Task: estimate the LAK on r²SCAN geometries result for an In atom (bonded to 5 O at 2.07 to 2.25 Å) in low-density amorphous structure of InGaZnO4 at 5.24 grams per cubic centimetre (defect-free, melt-quenched sample 6) (remark: such values missed their lab check, which had only other elements; a learned potential made the glass).
Answer: indium-115 quadrupolar coupling C_Q -293 MHz